DFT results

Crystal & System & Functional & Remark & Solute contribution to the specific grain boundary resistance [fΩ m²] & Resistance–area product (RA) [fΩ m²] & Average probability of electron reflection [%] & Specific Landauer conductance (per unit area) [×10¹⁵ S/m²] \\
\hline
Si-doped Σ13 (510)[001] symmetric tilt grain boundary of bcc W & interstitial, 1.3 solute atoms per nm² & LAK + Landauer transport & the same calculation in r2SCAN missed its lab check on pure metals' clean boundaries; may not be converged & 0.013 & 0.870 & 40.3 & 0.4634 \\